{"formula": "LiPSe2", "sg": "Cc", "xc": "DFT-HSE06", "calculated Eg (direct) [eV]": 1.75, "calculated density [g/cm3]": 3.73}
{"formula": "Mo3Ti2Ge3", "sg": "No. 42", "xc": "r²SCAN+rVV10", "spin polarization of the current (negative for minority spin) [%]": 0.0, "electron group velocity at the Fermi surface [10⁵ m/s]": 2.18, "lowest intraband plasma frequency over all polarization directions [eV]": 1.91, "resistivity–MFP product [10⁻¹⁶ Ω m²]": 25.2, "(ρλ)_min (best transport axis) [10⁻¹⁶ Ω m²]": 19.2, "product of bulk resistivity and mean free path along the least favourable axis [10⁻¹⁶ Ω m²]": 30.5}
{"formula": "Cs2MgSnBr6", "sg": "Fm-3m", "xc": "DFT-r2SCAN", "magnetization M [μ_B/atom]": 0.00}
{"formula": "TlCs2Sb3O6", "sg": "No. 5", "xc": "DFT-HSE06", "calculated E_gap [eV]": 3.06}
{"formula": "PtAsS", "sg": "No. 198", "xc": "DFT-PBEsol", "formation energy [eV atom⁻¹]": -0.44}
{"formula": "BeTc2Si2", "sg": "No. 139", "xc": "linear response in PBEsol", "dimensionless e-ph coupling constant": 1.64}
{"formula": "LaCdIn", "sg": "P63mc", "xc": "DFT-r2SCAN", "magnetization M [μ_B/atom]": 0.00}
{"formula": "HgLiB3O6", "sg": "No. 14", "xc": "DFT-r2SCAN", "magnetization M [μ_B/atom]": 0.00}
{"formula": "InRbClF3", "sg": "No. 63", "xc": "DFT-HSE06", "calculated E_gap [eV]": 5.33}
{"formula": "BaAuInSb", "sg": "Cmcm", "xc": "DFT-PBEsol", "electron-phonon-coupling-weighted log-average phonon energy [meV]": 6.3, "clean-limit London penetration depth [nm]": 74, "ξ_clean [nm]": 214, "Fermi-surface variation of the superconducting energy gap Δ [%]": 83, "λ⟨ω²⟩ [meV²]": 57}
{"formula": "MgBaH4", "sg": "No. 63", "xc": "r²SCAN+rVV10", "magnetization M [μ_B/atom]": 0.00}
{"formula": "RhZn2", "sg": "Cmcm", "xc": "DFT-PBEsol", "minimum eigenvalue of the electron-phonon resistivity tensor ρe-ph at 300 K [μΩ cm]": 3.92, "ratio of the largest to the smallest principal resistivity": 3.19, "Ziman resistivity ρe-ph at T = 77 K [μΩ cm]": 1.16, "phonon-limited TCR at 300 K [% per K]": 0.36, "τ_Drude(300 K) [fs]": 27.1, "PBEsol plasma energy [eV]": 5.09}
{"formula": "CuPa2Si3", "sg": "No. 187", "xc": "PBEsol, quasi-harmonic to first order", "linear thermal expansivity α averaged from 300 K to 1000 K using the PBEsol functional [ppm/K]": 8.9, "orientationally averaged linear TEC α at T = 300 K (GGA-PBEsol) [ppm/K]": 8.0, "GGA-PBEsol mean Grüneisen coefficient at 300 K": 1.58}
{"formula": "ThLi2N2", "sg": "No. 164", "xc": "r²SCAN+rVV10", "effective hole mass mh* along the direction of largest mass [m₀]": 0.91, "energy separation between the highest and second-highest valence bands at the VBM k-point [eV]": 1.12, "minimum energy separation to the next conduction band for states near the CBM [eV]": 1.49, "minimum splitting between the top two valence bands near the VBM [eV]": 0.78, "splitting between the spin-up and spin-down conduction band minima [eV]": 0.00, "depth of the highest opposite-spin valence state below the valence band maximum [eV]": 0.00}
{"formula": "TlSb", "sg": "Pm-3m", "xc": "r²SCAN+rVV10", "width of the hyperbolic energy window [eV]": 0.00, "chroma C*": 6, "L*": 86, "color coordinate a*": -1, "b* (yellowness/blueness)": 6, "minimum ħω_p over polarizations [eV]": 8.74}
{"formula": "ordered Ba0.2Sr0.8O", "sg": "No. 139", "xc": "DFT-HSE06", "calculated E_gap [eV]": 3.61}